Simulation summary

We ran HSE06 hybrid DFT on Ru substituting for Ti in geikielite (MgTiO3) (R-3) (1 in 14) and found that its theoretical gap between filled and empty levels is 2.163 eV, its net spin moment of the cell is 2 μB and its largest spin moment on one atom is 1.348 μB.
We ran rev-vdW-DF2 on orthorhombic ordered In0.5Ga0.5As0.5Sb0.5 (No. 24) (remark: doubtful: the k-points may have missed a band edge, or a crossing of bands) and found that its theoretical gap between filled and empty levels is 0.026 eV.